DFT results

Q: What does RPBE//rev-vdW-DF2 give for the elementary step BH3(ad) → BH2(ad) + H(ad) on acac-modified Mo(321) (ligand density 1.8 nm⁻²) (1.67 nm² cell, acac: acetylacetonate) (remark: not checked against measurements; the layer has a lower arrangement that the search missed)?
A: The surface reaction energy ΔE, each adsorbate in its own cell is -0.26 eV.

Q: What does r²SCAN+rVV10//rev-vdW-DF2 give for the surface reaction AlH(CH3)2(ad) → AlH(CH3)(ad) + CH3(ad) on Al-terminated Al3Ti(110) after deposition of 17.1 Al atoms/nm² (periodic surface cell of 1.4 square nanometres) (remark: this method puts whole depositions too far uphill)?
A: The surface reaction energy ΔE, each adsorbate in its own cell is 0.15 eV.

Q: What does RPBE//rev-vdW-DF2 give for the reaction Al(CH3CH(CH2)CH3)3* + RuCl2(CO)3* → Al(CH3CH(CH2)CH3)3Cl* + RuCl(CO)3* on Al/Ru-terminated RuAl(110) (remark: this method puts whole depositions too far uphill)?
A: The surface reaction energy ΔE, each adsorbate in its own cell is 0.00 eV.

Task: estimate the RPBE//rev-vdW-DF2 result for the dissociation of adsorbed SiF3I into adsorbed SiF2I and F on the Co/Si-terminated CoSi2(110) surface (remark: not checked against measurements).
Answer: surface reaction energy ΔE, each adsorbate in its own cell -0.60 eV